{"compound": "orthorhombic hafnium oxide", "space_group": "Pca2_1", "system": "pair made of an interstitial hydrogen atom and a magnesium-on-hafnium substitution", "method": "r²SCAN", "remark": "the host may rearrange around Mg_Hf–H_i(+2); a lower state of Mg_Hf–H_i(+2) may be missing; the host may rearrange around Mg_Hf(+1)", "binding energy (positive if they attract) (Mg_Hf(+1) + H_i(+1) → Mg_Hf–H_i(+2)) [eV]": 0.27}
{"compound": "Al4SiO8", "space_group": "C2/m", "system": "interstitial H", "method": "r²SCAN with HSE06 band edges", "transition level above valence band (+1/-1) [eV]": 4.19, "transition level below conduction band (+1/-1) [eV]": 2.44}
{"compound": "orthorhombic BaAl4O7", "space_group": "Pmn2_1", "system": "native oxygen interstitial", "method": "r²SCAN with HSE06 band edges", "remark": "further charges may be stable", "zero phonon line (electron capture at charge -1) [eV]": 3.35, "relaxation energy (electron capture at charge -1) [eV]": 2.25, "mean phonon energy (electron capture at charge -1) [meV]": 73, "lower bound on the Huang Rhys factor (electron capture at charge -1)": 30.8, "classical barrier to nonradiative capture (electron capture at charge -1) [eV]": 0.14, "emission peak if radiative (electron capture at charge -1) [eV]": 1.10}
{"compound": "delafossite SmCuO2", "system": "(01-15) surface plane, terminated by half a plane of Cu, with SmO2 beneath, from the bulk band edges", "method": "r²SCAN", "remark": "4f levels left out", "ionization potential [eV]": 4.5}